First-principles data

| Crystal | Space group | Case | Method | Remark | Result |
|---|---|---|---|---|---|
| V2Al5 | #127 | (100)-oriented surface, 13.4 Å slab | DFT (PBEsol) | - | work function 4.23 eV |
| InGaCuO4 | #160 | neutral oxygen monovacancy (V_O) (next to 1 Ga), 28-atom host supercell | r2SCAN meta-GGA | doubtful | density of states within about 0.4 eV of the Fermi energy 0.249 states/eV per atom; spin polarisation in the vicinity of the Fermi level -75.26 % |
| Al2Cu | #12 | (100)-oriented surface, 20.1 Å slab | r2SCAN meta-GGA | doubtful: it includes the strain energy of another functional's geometry | E_surf 0.93 J m-2 |
| NaMnH4 | #65 | (010)-oriented surface, 6.8 Å slab | DFT (PBEsol) | - | E_surf 0.12 J m-2 |
| LaBiScAlO6 | R3 | - | MACE-MPA-0+D3(BJ) (machine-learned potential) | - | E_form -3.06 eV/atom |
| L10 FeNi | #123 | (110)-oriented surface, 5.2 Å slab | PET-OMat-S (machine-learned potential) | - | E_surf 2.49 J m-2 |
| sphalerite-type cadmium(II) telluride | - | (110)-oriented surface, 11.5 Å slab | DFT (PBEsol) | - | E_surf 0.28 J m-2 |
| ZrTiSe4 | #10 | neutral zirconium on the titanium site (Zr_Ti), vs. pure elements, 24 atoms/cell | MACE-MPA-0 (machine-learned potential) | doubtful: it includes the strain energy of another functional's geometry | formation energy E_f -0.41 eV |
| ThSbSe | #129 | - | DFT-LDA | - | density of states within about 0.4 eV of the Fermi energy 0.590 states/eV per atom |
| SnGe3Si2N8 | #6 | neutral tin on the germanium site (Sn_Ge) (site 1 of 3), 42-atom host supercell | DFT (PBEsol) | - | average displacement of first-nearest-neighbor atoms away from the defect site 0.148 Å; largest displacement of a host atom 0.296 Å |
| WMoAl10 | P312 | - | rSCAN | - | density of states within about 0.4 eV of the Fermi energy 0.183 states/eV per atom |
| α-PbO2-type tin(IV) oxide | #60 | (001)-oriented surface, 5.3 Å slab | r2SCAN meta-GGA | - | average nearest-neighbor distance 2.002 Å; distance between the top and bottom atomic planes of the slab 4.326 Å; minimum interatomic distance 1.972 Å |